DFT results

## H-covered GaN(0001), reaction GaCl(g) → GaCl* (adsorption of a growth species), H on three top atoms in four, 1.05 nm² cell
ωB97M-V//r2SCAN+rVV10 results
remark: not checked against measurements
adsorption energy (negative if bound): -1.72 eV

## TMA adsorbed on Si(100)-(2×1) with one Cl on each dimer atom, undissociated, 0.85 molecules/nm²
RPBE-D3//r2SCAN+rVV10 results
remark: not checked against measurements; at best metastable, as a reacted form is lower in r2SCAN+rVV10
adsorption energy (against half a free Al2Me6 molecule): 0.10 eV

## AlMe2Cl adsorbed on α-cristobalite SiO2(101) with 4.9 Si-H per nm², undissociated, 0.61 molecules/nm²
RPBE-D3//r2SCAN+rVV10 results
remark: not checked against measurements
adsorption energy (against half a free [AlMe2Cl]2 molecule): 0.04 eV

## single CH4 molecule on freestanding graphene with a pore formed by removing one six-carbon ring and substituting O for the 6 edge atoms
RPBE-D3(0) on r2SCAN+rVV10 geometries results
remark: r2SCAN+rVV10 missed its lab check on the few such cases measured
adsorption energy (in its physisorption well, negative if bound): -0.140 eV